Calculated properties

Within HSE06 on r2SCAN geometries, an O atom (bonded to 3 In; 3.06 Å from the defect) at an O vacancy (charge +2; the missing O was bonded to 4 In; nearest metals In at 2.0 Å, In at 2.2 Å, In at 2.3 Å, In at 3.0 Å and Ga at 3.2 Å) in amorphous In-Ga-O with In:Ga = 3:1 (remark: such values missed their lab check; a learned potential made the glass; the sign means little, as η is near 1) is found to have a quadrupole coupling C_Q of ¹⁷O of 4.40 MHz. An O atom (bonded to 1 In, 1 Ga and 1 Zn; 3.34 Å from the defect) at an O vacancy (charge +2; the missing O was bonded to 1 In, 1 Ga and 2 Zn; nearest metals In at 2.2 Å, Ga at 2.4 Å, Zn at 2.4 Å, Zn at 2.5 Å and In at 3.6 Å) in amorphous InGaZnO4 cooled from the melt at 270 K/ps was studied in LAK on r2SCAN geometries (remark: such values missed their lab check; a learned potential made the glass), where its quadrupole coupling C_Q of ¹⁷O equals 4.92 MHz. Within HSE06 on r2SCAN geometries, an O atom (bonded to 3 In and 1 Zn; 2.94 Å from the defect) at an O vacancy (charge 0; the missing O was bonded to 3 In; nearest metals In at 1.6 Å, In at 2.0 Å, In at 2.3 Å, In at 3.6 Å and In at 3.6 Å) in amorphous In-Zn-O with In:Zn = 2:1 (remark: such values missed their lab check; a learned potential made the glass; it may ionize in a larger cell) is found to have a quadrupole coupling C_Q of ¹⁷O of -2.82 MHz. An O atom (bonded to 2 Ga; 2.73 Å from the defect) at an O vacancy (charge 0; the missing O was bonded to 2 Ga and 1 Zn; nearest metals Ga at 1.6 Å, Ga at 1.7 Å, Zn at 1.8 Å, Ga at 3.7 Å and Zn at 3.9 Å) in amorphous In-Ga-Zn oxide (In:Ga:Zn = 1:3:2) was studied in HSE06 on r2SCAN geometries (remark: such values missed their lab check; a learned potential made the glass), where its quadrupole coupling C_Q of ¹⁷O equals -5.58 MHz. An O atom (bonded to 4 In; 2.76 Å from the defect) at an O vacancy holding one H (charge +1; as H on metal; the missing O was bonded to 2 In, 1 Ga and 1 Zn; nearest metals In at 2.1 Å, Zn at 2.2 Å, In at 2.2 Å, Ga at 2.4 Å and In at 3.6 Å) in amorphous In-Ga-Zn oxide (In:Ga:Zn = 10:1:1) was studied in r²SCAN (remark: such values missed their lab check; a learned potential made the glass), where its quadrupole coupling C_Q of ¹⁷O equals 2.70 MHz and its field-gradient asymmetry η equals 0.60. An O atom (bonded to 4 Ga; 2.67 Å from the defect) at an O vacancy holding one H (charge +1; as H on metal; the missing O was bonded to 3 Ga; nearest metals Ga at 1.7 Å, Ga at 2.0 Å, Ga at 2.0 Å, Ga at 2.9 Å and Ga at 3.1 Å) in Ga2O3 in the amorphous phase was studied in r²SCAN (remark: such values missed their lab check; a learned potential made the glass), where its quadrupole coupling C_Q of ¹⁷O equals 3.67 MHz and its field-gradient asymmetry η equals 0.17. An O atom (bonded to 2 Ga and 1 Zn at 1.84 to 1.98 Å) in a-In–Ga–Zn–O with cation ratio In:Ga:Zn = 1:2:1 (defect-free, quenched sample 2) was studied in r²SCAN (remark: such values missed their lab check; a learned potential made the glass), where its quadrupole coupling C_Q of ¹⁷O equals 5.20 MHz and its field-gradient asymmetry η equals 0.64. Within r²SCAN, an O atom (bonded to 4 In at 2.12 to 2.30 Å) in a-In–Ga–Zn–O with cation ratio In:Ga:Zn = 4:1:1 (defect-free, quenched sample 4) (remark: such values missed their lab check; a learned potential made the glass) is found to have a quadrupole coupling C_Q of ¹⁷O of -1.43 MHz and a field-gradient asymmetry η of 0.33. An O atom (bonded to 2 Ga and 2 Zn; 3.24 Å from the defect) at an O vacancy (charge +2; the missing O was bonded to 4 Zn; nearest metals Zn at 2.4 Å, Zn at 2.5 Å, Zn at 2.5 Å, Zn at 2.7 Å and Zn at 3.6 Å) in amorphous Ga-Zn-O with Ga:Zn = 1:5 was studied in HSE06 on r2SCAN geometries (remark: such values missed their lab check; a learned potential made the glass), where its quadrupole coupling C_Q of ¹⁷O equals 3.12 MHz. An O atom (bonded to 1 In, 1 Ga and 1 Zn; 2.78 Å from the defect) at an O vacancy holding one H (charge +1; as H on metal; the missing O was bonded to 1 In, 1 Ga and 1 Zn; nearest metals Ga at 2.0 Å, Zn at 2.3 Å, In at 2.7 Å, Zn at 3.3 Å and Zn at 3.5 Å) in a-In–Ga–Zn–O with cation ratio In:Ga:Zn = 1:3:6 was studied in r²SCAN (remark: such values missed their lab check; a learned potential made the glass; includes a lasting rearrangement of the glass; the sign means little, as η is near 1), where its quadrupole coupling C_Q of ¹⁷O equals 3.84 MHz and its field-gradient asymmetry η equals 0.94. Within LAK on r2SCAN geometries, an O atom (bonded to 4 In at 2.15 to 2.24 Å) (the lower in coupling of 2 such) in In2O3 in the amorphous phase (defect-free, quenched sample 3) (remark: such values missed their lab check; a learned potential made the glass) is found to have a quadrupole coupling C_Q of ¹⁷O of -2.91 MHz. An O atom (bonded to 1 In and 2 Ga; 3.10 Å from the defect) at an O vacancy (charge 0; the missing O was bonded to 4 Ga; nearest metals Ga at 1.3 Å, Ga at 1.6 Å, Ga at 2.3 Å, Ga at 2.3 Å and Ga at 3.4 Å) in amorphous In-Ga oxide (In:Ga = 1:5) was studied in HSE06 on r2SCAN geometries (remark: such values missed their lab check; a learned potential made the glass), where its quadrupole coupling C_Q of ¹⁷O equals 5.67 MHz. An O atom (bonded to 1 Ga and 2 Zn at 1.88 to 1.93 Å) in amorphous Ga-Zn-O with Ga:Zn = 5:1 (defect-free, quenched sample 1) was studied in HSE06 on r2SCAN geometries (remark: such values missed their lab check; a learned potential made the glass), where its quadrupole coupling C_Q of ¹⁷O equals 5.56 MHz. An O atom (bonded to 1 In and 3 Zn; 2.95 Å from the defect) at an O vacancy (charge 0; the missing O was bonded to 4 Zn; nearest metals Zn at 1.7 Å, Zn at 1.9 Å, Zn at 1.9 Å, Zn at 3.0 Å and In at 3.4 Å) in a-In–Ga–Zn–O with cation ratio In:Ga:Zn = 1:1:4 was studied in HSE06 on r2SCAN geometries (remark: such values missed their lab check; a learned potential made the glass), where its quadrupole coupling C_Q of ¹⁷O equals 1.63 MHz. Within LAK on r2SCAN geometries, an O atom (bonded to 2 In and 1 Ga; 4.00 Å from the defect) at an O vacancy (charge 0; the missing O was bonded to 1 In, 1 Ga and 1 Zn; nearest metals Ga at 1.5 Å, In at 1.7 Å, Zn at 2.0 Å, Ga at 3.1 Å and Zn at 3.5 Å) in a-In–Ga–Zn–O with cation ratio In:Ga:Zn = 2:1:1 (remark: such values missed their lab check; a learned potential made the glass) is found to have a quadrupole coupling C_Q of ¹⁷O of 4.71 MHz. Within LAK on r2SCAN geometries, an O atom (bonded to 2 In and 1 Zn; 3.82 Å from the defect) at interstitial H (charge -1; as H on metal; nearest metals In at 1.9 Å, In at 1.9 Å, In at 3.1 Å, Zn at 3.1 Å and Zn at 3.2 Å) in amorphous In-Zn-O with In:Zn = 1:2 (remark: such values missed their lab check; a learned potential made the glass; usually not the lowest form at this charge; the sign means little, as η is near 1) is found to have a quadrupole coupling C_Q of ¹⁷O of -4.41 MHz. An O atom (bonded to 2 Ga and 1 Zn; 3.11 Å from the defect) at an O vacancy (charge 0; the missing O was bonded to 1 In and 2 Ga; nearest metals Ga at 1.5 Å, Ga at 1.6 Å, In at 2.3 Å, Zn at 3.1 Å and Ga at 3.4 Å) in amorphous In-Ga-Zn oxide (In:Ga:Zn = 1:1:2) was studied in HSE06 on r2SCAN geometries (remark: such values missed their lab check; a learned potential made the glass), where its quadrupole coupling C_Q of ¹⁷O equals 3.95 MHz. An O atom (bonded to 1 In and 2 Ga; 2.71 Å from the defect) at interstitial H (charge +1; as a hydroxyl; nearest metals Zn at 2.5 Å, Ga at 2.5 Å, In at 2.6 Å, In at 2.8 Å and In at 2.9 Å) in amorphous In-Ga-Zn oxide (In:Ga:Zn = 3:1:2) was studied in LAK on r2SCAN geometries (remark: such values missed their lab check; a learned potential made the glass), where its quadrupole coupling C_Q of ¹⁷O equals 4.99 MHz. An O atom (bonded to 1 In and 3 Zn; 2.95 Å from the defect) at interstitial H (charge +1; as a hydroxyl; nearest metals Zn at 2.3 Å, Zn at 2.6 Å, Zn at 2.7 Å, In at 2.8 Å and In at 2.8 Å) in amorphous In-Ga-Zn oxide (In:Ga:Zn = 4:2:3) was studied in HSE06 on r2SCAN geometries (remark: such values missed their lab check; a learned potential made the glass), where its quadrupole coupling C_Q of ¹⁷O equals -3.32 MHz. An O atom (bonded to 2 In and 1 Ga; 3.46 Å from the defect) at interstitial H (charge -1; as a hydroxyl; nearest metals Ga at 2.4 Å, In at 2.6 Å, Ga at 2.9 Å, Ga at 3.0 Å and Ga at 3.1 Å) in amorphous In-Ga oxide (In:Ga = 1:1) was studied in LAK on r2SCAN geometries (remark: such values missed their lab check; a learned potential made the glass; metals trap two of the electrons, and in HSE06 such forms are almost never as stable as charge +1; includes a lasting rearrangement of the glass), where its quadrupole coupling C_Q of ¹⁷O equals 2.46 MHz. Within LAK on r2SCAN geometries, an O atom (bonded to 1 In and 2 Ga at 1.84 to 2.12 Å) (the lower in coupling of 2 such) in a-In–Ga–Zn–O with cation ratio In:Ga:Zn = 2:2:1 (defect-free, quenched sample 4) (remark: such values missed their lab check; a learned potential made the glass) is found to have a quadrupole coupling C_Q of ¹⁷O of 5.15 MHz. Within r²SCAN, an O atom (bonded to 3 In and 1 Zn at 2.04 to 2.26 Å) in amorphous In-Zn oxide (In:Zn = 1:3) (defect-free, quenched sample 4) (remark: such values missed their lab check; a learned potential made the glass) is found to have a quadrupole coupling C_Q of ¹⁷O of 2.50 MHz and a field-gradient asymmetry η of 0.62.